According to LDA (VWN), Np2Ni2In [P4/mbm] (remark: not the ground state) has a magnetic moment per atom of 1.4 Bohr magnetons per atom.
According to PBEsol+SOC, Co4Ga [I4/m, no. 87] has a magnetic moment per atom of 1.0 Bohr magnetons per atom.
At the DFT (PBEsol) level, a (100) film of FeIr2Pt (about 8 Å thick) shows a magnetic moment per atom of 0.9 Bohr magnetons per atom.
At the r2SCAN meta-GGA level, TaMnRh6 [P4/mmm, no. 123] shows a magnetic moment per atom of 0.5 Bohr magnetons per atom.
At the DFT (PBEsol) level, PdNi4 (110) [I4/m, no. 87] (4.0 Å slab) shows a magnetic moment per atom of 0.7 Bohr magnetons per atom.
According to DFT (PBEsol), NiFe [P4/nmm] has a magnetic moment per atom of 1.5 Bohr magnetons per atom. Experimentally, Fe0.5Ni0.5 (alloy, Fm-3m) has a saturation moment per atom of 1.56 μB (single crystal, 300 K, disordered, volume magnetization).
At the r2SCAN meta-GGA level, Mn2IrCo2PdGa2 [P-4m2, no. 115] shows a magnetic moment per atom of 1.2 Bohr magnetons per atom.
At the PBEsol+SOC level, the (11-20) surface of NdAl2Ge2 [P-3m1] (4.2 Å film) shows a magnetic moment per atom of 0.7 Bohr magnetons per atom.
At the DFT (PBEsol) level, Fe9Ge (010) [C2/m, no. 12] (6.0 Å slab) shows a magnetic moment per atom of 2.2 Bohr magnetons per atom.
According to DFT (PBEsol), Co2Pt3Ni [P1, no. 1] has a magnetic moment per atom of 0.9 Bohr magnetons per atom.
At the DFT-LDA level, MnPd4Zn3 [Pmmm] shows a magnetic moment per atom of 0.6 Bohr magnetons per atom.
At the r2SCAN meta-GGA level, VRhSb (110) [F-43m, no. 216] (6.4 Å slab) shows a magnetic moment per atom of 0.4 Bohr magnetons per atom.
According to DFT (PBEsol), Co5Pt4Ni4 (110) [I4/m, no. 87] (13.0 Å slab) has a magnetic moment per atom of 1.0 Bohr magnetons per atom.
According to DFT (PBEsol), BaVS3 [Cmc2_1, no. 36] has a magnetic moment per atom of 0.1 Bohr magnetons per atom.
At the HSE06 hybrid DFT level, Y6MnSn2 (10-10) [P-62m, no. 189] (7.0 Å slab) shows a magnetic moment per atom of 0.0 Bohr magnetons per atom.
At the DFT (PBEsol) level, the (100) surface of CrAu8 [I4/mmm] (8.6 Å film) shows a magnetic moment per atom of 0.5 Bohr magnetons per atom.